(-111) facet of monoclinic HfO2 bearing 2.3 terminal and 2.3 bridging hydroxyl (OH) groups per square nanometer, reaction [C6H6N]* + HfCl4 → Cl* + [C6H6N]HfCl3 at a full inhibitor layer of aniline (bound by aniline + OH* → C6H6N* + H2O; 4.6 per nm²), less one molecule per cell,, 1.31 nm² cell; optB88-vdW//r2SCAN+rVV10 (remark: not checked against measurements; from a constrained structure, not a true saddle; the top may be a constrained point on the way into the layer); ETS relative to the separated reactants -0.18 eV; Ea from the adsorbed state 0.58 eV